DFT results

Calculations on the reaction N-H* + HfCl4 → N-HfCl3* + HCl at a full inhibitor layer of benzenethiol (bound by PhSH + NH2* → C6H5S* + NH3; 3.4 per nm²) on non-crystalline Si$_{3}$N$_{4}$ with 4.3 surface NH$_{2}$ and 4.3 surface NH per square nanometer (1.16 nm² supercell, gas pressure 10 Pa) with transition-state theory on HSE06-D3(BJ)//r2SCAN+rVV10 (remark: not checked against measurements; its edge-sharing tetrahedra may be unusually reactive; one patch of a glass that a learned potential made; the slab has a lower form; with estimated vibrations) yield an Arrhenius activation energy of the surface reaction starting from the adsorbed state at 250 °C of 1.60 eV, a log10(k/s⁻¹) from the adsorbed state at 250 °C of -4.6, a log10(k_−1/s⁻¹) for the reverse step at 250 °C of 12.3 and a log10 of the reactive uptake coefficient at 250 °C of -16.7. Calculations on the reaction Hf(NEtMe)4 → C12H31HfN4* + H* (by C-H scission; Hf(NEtMe)4 = tetrakis(ethylmethylamido)hafnium) at a full inhibitor layer of butanal (bound by butanal → C4H7O* + ½ H2; 4.0 per nm²), less one molecule per cell, on bare W(110) (1.48 nm² cell, gas at 10 Pa) with transition-state theory on r2SCAN+rVV10 (remark: not checked against measurements; with estimated vibrations) yield an Arrhenius activation energy of the surface reaction starting from the adsorbed state at 250 °C of 0.63 eV, a log10 of the frequency factor for reaction of the adsorbed molecule in s⁻¹ at 250 °C of 9.4, a log10(k/s⁻¹) from the adsorbed state at 250 °C of 3.3 and a log10 of the reactive uptake coefficient at 250 °C of -7.5. With transition-state theory on ωB97M-V//r2SCAN+rVV10, we obtain for the reaction [C2H2N3]* + HfCl4 → Cl* + [C2H2N3]HfCl3 at a full inhibitor layer of 1,2,4-triazole (bound by triazole + OH* → C2H2N3* + H2O; 3.4 per nm²) on OH-terminated amorphous SiO$_{2}$ (4.1 OH nm⁻²) (1.45 nm² supercell, gas pressure 10 Pa) (remark: not checked against measurements; an unconfirmed saddle; one patch of a glass that a learned potential made; the slab has a lower form; with estimated vibrations) an Arrhenius activation energy of the surface reaction starting from the adsorbed state at 250 °C of 1.97 eV, a log10(k/s⁻¹) from the adsorbed state at 250 °C of -5.9, a log10(k_−1/s⁻¹) for the reverse step at 250 °C of 4.1 and a log10 of the reactive uptake coefficient at 250 °C of -7.0. Calculations on the reaction [C4H4N]* + HfCp(NMe2)3 → NMe2* + [C4H4N]Hf(C5H5)(NMe2)2 (HfCp(NMe2)3 = (cyclopentadienyl)tris(dimethylamido)hafnium) at a full inhibitor layer of pyrrole (bound by pyrrole + OH* → C4H4N* + H2O; 3.3 per nm²), less one molecule per cell, on OH-terminated amorphous HfO$_{2}$ (6.7 OH nm⁻²) (1.19 nm² supercell, gas pressure 10 Pa) with transition-state theory on r2SCAN+rVV10 (remark: not checked against measurements; from a constrained structure, not a true saddle; one patch of a glass that a learned potential made; with estimated vibrations) yield an Arrhenius activation energy of the surface reaction starting from the adsorbed state at 250 °C of 1.18 eV, a log10 of the frequency factor for reaction of the adsorbed molecule in s⁻¹ at 250 °C of 10.4, a log10(k/s⁻¹) from the adsorbed state at 250 °C of -1.0, a log10(k_−1/s⁻¹) for the reverse step at 250 °C of 2.5 and a log10 of the reactive uptake coefficient at 250 °C of -7.9.